Calculations on a Cs_K center (site 2 of 2) in NaK2SbCl6 in R3, rhombohedral (site fraction 1/8) with OFR2 (remark: doubtful: it includes the strain energy of another functional's geometry) yield an energy of substitution of -0.2 eV.
With HSE, we obtain for a Li_i^0 center in Li2KAs in R-3m, rhombohedral (supercell of 52 atoms) a theoretical largest Eg near the Fermi energy of 0.978 eV and a theoretical energy of the lowest unoccupied state relative to the highest occupied state of 0.000 eV.
Calculations on La5PSe4 in I4/mmm, tetragonal with GGA-PBEsol yield an average DOS within approximately ±0.4 eV of the Fermi level of 0.526 states/eV per atom.
Calculations on LiNiH3 in R-3m with PBEsol+DMFT yield a maximum long-time d-shell magnetic moment in the paramagnetic phase of 0.052 μ_B, a max. d-shell μ_inst of 0.954 μ_B and a quasiparticle mass renormalisation of 1.182.
Calculations on W3Ta3C2N4 in P3m1, trigonal with GGA-PBEsol yield a K0 of 383 GPa.
Calculations on CaMg3 in P63/mmc with GGA-PBEsol yield an average DOS within approximately ±0.2 eV of the Fermi level of 0.628 states/eV per atom.
With GGA-PBEsol, we obtain for NbTa10 in C2/m, monoclinic (remark: without LO-TO splitting) a highest phonon wavenumber at q = 0 (without LO–TO splitting) of 186 1/cm.
With LDA, we obtain for W substituting for V in Sc2VNi9 in P4/mmm (1 in 4) an average DOS within approximately ±0.4 eV of the Fermi level of 0.628 states/eV per atom.
Calculations on the (10-10) surface of Pb3ZnCa5 in P6_3/mcm, hexagonal (film thickness 8.1 Å) with r²SCAN yield an average nearest-neighbor distance of 3.207 angstrom, a slab thickness between the outermost nuclei of 6.259 angstrom and a closest atom–atom distance of 3.106 angstrom.
Calculations on the (001) surface of InAg2 in Cmcm, orthorhombic (film thickness 7.2 Å) with r²SCAN yield a surface energy γ of 0.7 J m-2.
Calculations on SrMgZn in P4/nmm with r2SCAN+rVV10+SOC yield a ΔEf of -0.2 eV per atom.
Calculations on a V_Pd^0 center (9-fold site) in InPdGd in P31m, trigonal (27-atom supercell, referenced to the pure elements) with SevenNet-l3i5 (machine-learned potential) yield a formation energy E_f of 1.8 eV.